Task: estimate the r2SCAN meta-GGA result for a neutral O monovacancy (V_O) in calcium metagermanate garnet.
Answer: total magnetic moment difference (cell with one vacancy minus perfect cell) 0.00 Bohr magnetons

Task: estimate the r2SCAN meta-GGA result for the (10-17) facet of AlCoFe3 (space group R-3m).
Answer: E_surf 2.5 J/m²

Q: What does r²SCAN, against HSE06's band edges give for interstitial N in CdZn3S4 (space group P-43m)?
A: The donor ionization energy ΔE_D from the conduction band edge is 1.71 eV, the defect acceptor level above the valence band edge is 2.28 eV and the depth of the defect's deepest level from the nearer band edge is 1.23 eV.

When Co (Fm-3m) is measured, the saturation moment per atom is 1.753 μB (fcc, 0 K).
Task: estimate the r2SCAN meta-GGA result for cobalt (Co) (space group Fm-3m).
Answer: net magnetization 1.8 Bohr magnetons per atom

Q: What does r2SCAN meta-GGA give for the (112) facet of AuNb2Ta (space group Cmmm)?
A: The workfunction is 4.5 eV.

Q: What does r²SCAN+rVV10 give for the (023) facet of Sc2YO4 (space group Cmcm)?
A: The workfunction is 3.6 eV.

Q: What does r2SCAN meta-GGA give for interstitial Mg in Zr6P2O (space group C2/m)?
A: The binding energy (BE) of one additional Mg atom is -4.36 eV, the intercalation voltage for one added Mg atom is -2.18 V, the relaxation volume of one Mg interstitial is 26.4 Å3 and the change in total magnetic moment of the cell on adding one Mg atom is 0.00 Bohr magnetons.

Task: estimate the HSE06 hybrid DFT result for AlCdAgTe3 (space group Cm).
Answer: calculated energy band gap 1.3 eV

Task: estimate the r2SCAN meta-GGA result for BaPt2Al5 (space group Immm).
Answer: calculated density 6.88 g/cm³, formation energy with respect to competing phases -48 meV per atom, atomisation energy per atom 4.79 eV/atom and DOS at the Fermi level 0.27 per eV per atom

Task: estimate the r2SCAN meta-GGA result for the (112) facet of Ga3Ca2 (space group Immm).
Answer: E_surf 0.7 J/m²

Task: estimate the r²SCAN+rVV10 result for Bi7Ge8TaTe20 (space group Cm).
Answer: calculated density 7.14 g/cm³, formation energy with respect to competing phases 80 meV per atom and atomisation energy per atom 3.15 eV/atom

Q: What does r2SCAN meta-GGA give for BeCdSn2P4 (space group I-4)?
A: The ε_∞ (r2SCAN) is 10.30.

Q: What does a fit to the RPA's screening (on r²SCAN's bands) give for BiTaO4 (space group P-1)?
A: The inverse screening length is 1.35 Å⁻¹.

Q: What does RPBE give for the (110) facet of Ni16Hf6Ge7 (space group Fm-3m) (remark: on the Hf2Ni8Ge3 side of (110), with the saddle 0.53 eV below the gas)?
A: The RPBE activation energy for H2O dissociation from the gas phase is 0.00 eV.

Task: estimate the HSE06 hybrid DFT result for TiGa8Ge3Br32 (space group C2/m).
Answer: calculated energy band gap 1.9 eV

Q: What does r²SCAN, from the Fermi surface give for Al6Ga2Fe (space group I4/mmm)?
A: The mean plasma energy ħω_p is 6.21 eV.

Task: estimate the r²SCAN+U with independent particles and HSE06's gap, at long wavelengths result for V2Ga4O9 (space group C2/m) (gap: HSE06, wavelength: 589, thickness: 500).
Answer: static refractive index in the independent-particle approximation 1.93 and zero-frequency birefringence at the independent-particle level 0.056

Q: What does DFT (PBEsol) give for Zn2Ni6B (space group Fm-3m)?
A: The calculated density is 8.61 g/cm³, the formation energy with respect to competing phases is 31 meV per atom and the DOS at the Fermi level is 0.95 per eV per atom.

Q: What does r²SCAN, from the Fermi surface give for NbSi (space group Cmcm)?
A: The mean plasma energy ħω_p is 5.49 eV.

Task: estimate the r2SCAN meta-GGA result for Pd7Sm8Sb17 (space group I-4m2) (spin-unpolarized).
Answer: volume per atom 24 Å³ per atom

Q: What does r2SCAN meta-GGA give for interstitial S in HfTi2N4 (space group Cmcm)?
A: The relaxation volume of one S interstitial is 17.8 Å3 and the change in total magnetic moment of the cell on adding one S atom is 0.00 Bohr magnetons.

Q: What does r2SCAN meta-GGA give for SrCsP (space group P4/nmm)?
A: The calculated density is 3.56 g/cm³, the formation energy with respect to competing phases is -63 meV per atom and the atomisation energy per atom is 2.87 eV/atom.

As measured, SiC (P63mc) has a band gap of 3.26 eV (4H, indirect). As measured, SiC (3C, F-43m) has a smallest direct gap of 5.8 eV (X5v-X1c critical point transition, assigned with band calculation, reflectivity).
Task: estimate the QSGW with the vertex result for 4H-SiC (space group P63mc).
Answer: QP energy gap at the vertex-corrected QSGW level 3.65 eV and minimum direct band gap from QSGW with vertex corrections 4.87 eV

Task: estimate the DFT (PBEsol) result for the (103) surface of ThOs2Ge2 (space group I4/mmm).
Answer: E_surf 1.6 J/m²

Q: What does r²SCAN+rVV10 give for cubic perovskite strontium ferrate(IV)?
A: The shear modulus G is 108 GPa and the modulus of elasticity in tension is 265 GPa.

Task: estimate the r2SCAN meta-GGA result for AuLaBaS3 (space group Cmcm).
Answer: shear modulus G 21 GPa and modulus of elasticity in tension 54 GPa

Q: What does r2SCAN meta-GGA give for TaNi (space group R-3m)?
A: The bulk modulus is 230 GPa.

Q: What does r²SCAN+U give for NiBa3O4 (space group R-3)?
A: The net magnetization is 0.0 Bohr magnetons per atom.

Q: What does r2SCAN meta-GGA give for the (331) facet of HgMg3Te4 (space group P-43m)?
A: The E_surf is 0.4 J/m².

Task: estimate the r2SCAN meta-GGA result for Nb6IrAu (space group Pm-3).
Answer: average vacancy-set energy 2.83 eV

Q: What does the study of a defect (r²SCAN, along one configuration coordinate) give for a substitutional Sc impurity at the Zr site (Sc_Zr) in Ti3Zr5Pb8O24 (space group Pm)?
A: The full width at half maximum of the defect emission at 300 K is 0.58 eV and the total Huang-Rhys (HR) factor of the defect centre is 18.0.

Task: estimate the r²SCAN+rVV10 result for AgNaTe (space group Pnma).
Answer: calculated E_g^dir 0.92 eV